tetragonal Sc2PCl3 (P4/mmm, no. 123) / PET-MAD-S 1.6 (machine-learned potential) / Voigt–Reuss–Hill shear modulus: 42.81 GPa / Young's modulus E in the Hill approximation: 106.0 GPa / C11: 152.4 GPa / C12: 27.39 GPa / C13: 11.85 GPa / C33: 200.3 GPa
monoclinic ordered Al0.75In0.25As0.25Sb0.75 (Pm, no. 6) / DFT (PBEsol) / Voigt–Reuss–Hill shear modulus: 28.03 GPa / Young's modulus E in the Hill approximation: 71.63 GPa / largest normal-mode wavenumber at the simulation cell's Brillouin-zone center: 333.5 cm^-1 / mixing energy relative to Al4AsSb3 and In4AsSb3 in the Amm2 structure: 10.24 meV atom⁻¹ / ν (Hill average): 0.278 / estimated Vickers hardness (empirical correlation): 4.232 GPa
B3P2N (Cmc21) / MACE-MPA-0 (machine-learned potential) / Voigt–Reuss–Hill shear modulus: 88.40 GPa / Young's modulus E in the Hill approximation: 222.8 GPa / largest normal-mode wavenumber at the simulation cell's Brillouin-zone center: 565.5 cm^-1 / mixing energy relative to BN and BP in the P63mc structure: 379.9 meV atom⁻¹ / ν (Hill average): 0.260 / estimated Vickers hardness (empirical correlation): 13.35 GPa
In2AlGaSb4 (I-42m) / PET-MAD-S 1.6+D3(BJ) (machine-learned potential) / Voigt–Reuss–Hill shear modulus: 23.04 GPa / Young's modulus E in the Hill approximation: 59.37 GPa / largest normal-mode wavenumber at the simulation cell's Brillouin-zone center: 297.1 cm^-1 / mixing energy relative to InAlSb2 and InGaSb2 in the P-4m2 structure: 1.830 meV atom⁻¹ / ν (Hill average): 0.288 / estimated Vickers hardness (empirical correlation): 3.479 GPa
tetragonal ordered Hf0.5Zr0.5Ge0.5Si0.5O4 (I-4, no. 82) / MACE-MPA-0+D3(BJ) (machine-learned potential) / Voigt–Reuss–Hill shear modulus: 94.55 GPa / Young's modulus E in the Hill approximation: 248.8 GPa / C11: 397.0 GPa / C12: 163.5 GPa / C13: 149.3 GPa / C33: 321.9 GPa
rhombohedral ScAl3O6 (R3, no. 146) / rigid-ion Morse (force field) / Voigt–Reuss–Hill shear modulus: 111.8 GPa / Young's modulus E in the Hill approximation: 291.8 GPa / largest normal-mode wavenumber at the simulation cell's Brillouin-zone center: 877.8 cm^-1 / mixing energy relative to Sc2O3 and Al2O3 in the R-3c structure: 87.48 meV atom⁻¹ / ν (Hill average): 0.305 / longitudinal wave velocity of the polycrystalline aggregate: 9.976 km/s
orthorhombic BaZrGe2 (Pmn21, no. 31) / MACE-MPA-0 (machine-learned potential) / Voigt–Reuss–Hill shear modulus: 35.16 GPa / Young's modulus E in the Hill approximation: 88.14 GPa
rhombohedral GaAl6N7 (R3m, no. 160) / DFT (PBEsol) / Voigt–Reuss–Hill shear modulus: 117.1 GPa / Young's modulus E in the Hill approximation: 294.1 GPa / C11: 397.5 GPa / C12: 120.3 GPa
rhombohedral Hf2Zr2WC5 (R-3m, no. 166) / PET-OMat-S (machine-learned potential) / Voigt–Reuss–Hill shear modulus: 176.3 GPa / Young's modulus E in the Hill approximation: 427.5 GPa / C11: 478.5 GPa / C12: 130.6 GPa / C13: 138.8 GPa / C33: 455.5 GPa
tetragonal K2AlF5 (potassium pentafluoroaluminate) (P4/mmm, no. 123) / DFT (PBE) / Voigt–Reuss–Hill shear modulus: 18.02 GPa / Young's modulus E in the Hill approximation: 45.67 GPa / C11: 56.95 GPa / C12: 6.79 GPa / C13: 19.48 GPa / C33: 110.2 GPa
tetragonal ordered Al0.5In0.5N (P-4m2, no. 115) / AM05 / Voigt–Reuss–Hill shear modulus: 79.20 GPa / Young's modulus E in the Hill approximation: 204.8 GPa / mixing energy relative to AlN and InN in the F-43m structure: 55.03 meV atom⁻¹ / ν (Hill average): 0.293 / longitudinal wave velocity of the polycrystalline aggregate: 6.997 km/s / isotropic aggregate VS: 3.788 km/s
monoclinic RuCoGeSi (P21, no. 4) / SevenNet-l3i5 (machine-learned potential) / Voigt–Reuss–Hill shear modulus: 56.08 GPa / Young's modulus E in the Hill approximation: 149.6 GPa / ν (Hill average): 0.334 / longitudinal wave velocity of the polycrystalline aggregate: 5.186 km/s / isotropic aggregate VS: 2.592 km/s / ΘD (elastic): 368.5 K
Pb6CdHgSe2Te6 (Imm2) / GFN1-xTB (tight binding) / Voigt–Reuss–Hill shear modulus: 35.23 GPa / Young's modulus E in the Hill approximation: 91.97 GPa / largest normal-mode wavenumber at the simulation cell's Brillouin-zone center: 167.2 cm^-1 / mixing energy relative to Pb3HgSeTe3 and Pb3CdSeTe3 in the Amm2 structure: -0.742 meV atom⁻¹ / ν (Hill average): 0.305 / longitudinal wave velocity of the polycrystalline aggregate: 3.743 km/s
tetragonal SnPbTe2 (P4/mmm, no. 123) / DFT (PBE) / Voigt–Reuss–Hill shear modulus: 25.59 GPa / Young's modulus E in the Hill approximation: 63.30 GPa / mixing energy relative to SnTe and PbTe in the Fm-3m structure: 5.768 meV atom⁻¹ / ν (Hill average): 0.237 / longitudinal wave velocity of the polycrystalline aggregate: 3.241 km/s / isotropic aggregate VS: 1.903 km/s
monoclinic ZrTi2N3 (C2/c, no. 15) / MACE-MPA-0 (machine-learned potential) / Voigt–Reuss–Hill shear modulus: 125.1 GPa / Young's modulus E in the Hill approximation: 320.4 GPa / largest normal-mode wavenumber at the simulation cell's Brillouin-zone center: 597.2 cm^-1 / ν (Hill average): 0.281 / longitudinal wave velocity of the polycrystalline aggregate: 8.270 km/s / isotropic aggregate VS: 4.567 km/s
triclinic Zn3Hg3S4Se2 (P1, no. 1) / Stillinger-Weber (force field) / Voigt–Reuss–Hill shear modulus: 28.66 GPa / Young's modulus E in the Hill approximation: 76.20 GPa / largest normal-mode wavenumber at the simulation cell's Brillouin-zone center: 428.3 cm^-1 / mixing energy relative to Hg3S2Se and Zn3S2Se in the Cm structure: 15.71 meV atom⁻¹